DFT results

(As4S5)(S8)3 (P1) by r2SCAN+rVV10 -> rigidity modulus 3 GPa, modulus of elasticity in tension 9 GPa
Hf2TiAu2B4 (Immm, No. 71) by DFT (r2SCAN) -> rigidity modulus 144 GPa, modulus of elasticity in tension 353 GPa
Sr8O7 (Fm-3m, No. 225) by r2SCAN+rVV10 -> rigidity modulus 52 GPa, modulus of elasticity in tension 129 GPa
Pt5Zn3 (Cmmm, No. 65) by DFT (r2SCAN) -> rigidity modulus 71 GPa, modulus of elasticity in tension 192 GPa
OsSbS (P21/c, No. 14) by r2SCAN+rVV10 -> rigidity modulus 110 GPa, modulus of elasticity in tension 271 GPa
BeS (beryllium monosulfide) (Cc, No. 9) by DFT (r2SCAN) -> rigidity modulus 55 GPa
Ge3Ir2S3 (R-3, No. 148) by DFT (r2SCAN) -> rigidity modulus 86 GPa, modulus of elasticity in tension 211 GPa
ramsdellite manganese(IV) oxide by r2SCAN+U -> rigidity modulus 83 GPa, modulus of elasticity in tension 210 GPa
Na2S2O7 (sodium pyrosulphate) (P-1, No. 2) by DFT (r2SCAN) -> rigidity modulus 13 GPa, modulus of elasticity in tension 33 GPa
CsSc18As12Te9 (P-62m, No. 189) by DFT (r2SCAN) -> rigidity modulus 19 GPa, modulus of elasticity in tension 48 GPa
ScGaS3 (Pnma, No. 62) by DFT (r2SCAN) -> rigidity modulus 21 GPa, modulus of elasticity in tension 53 GPa
RuAlSb (Cmce) by r2SCAN+rVV10 -> rigidity modulus 44 GPa, modulus of elasticity in tension 119 GPa
Yb2ScTaO6 (P-1, No. 2) by DFT (r2SCAN) -> rigidity modulus 62 GPa, modulus of elasticity in tension 164 GPa
Mg8MoSn7Sb16 (P-4, No. 81) by r2SCAN+rVV10 -> rigidity modulus 17 GPa, modulus of elasticity in tension 45 GPa
NaSr3SnSe3 (I-43m, No. 217) by DFT (r2SCAN) -> rigidity modulus 22 GPa, modulus of elasticity in tension 54 GPa
Mn3FeCo4 (R-3m, No. 166) by DFT (r2SCAN) -> rigidity modulus 113 GPa, modulus of elasticity in tension 288 GPa